First-principles data

PBEsol+D3(BJ) predicts that Al3BN4 (P-43m, no. 215) (remark: doubtful: it includes the strain energy of another functional's geometry) has a mixing energy relative to BN and AlN in the F-43m structure of 214.5 meV per atom.
MACE-MPA-0 (machine-learned potential) gives AlBN2 (P-4m2, no. 115) (remark: doubtful: the cell and its end members may not have kept one structure) a mixing energy relative to BN and AlN in the F-43m structure of 342.1 meV per atom.
MACE-MPA-0 (machine-learned potential) gives AlB3N4 (P-43m, no. 215) a mixing energy relative to BN and AlN in the F-43m structure of 297.0 meV per atom.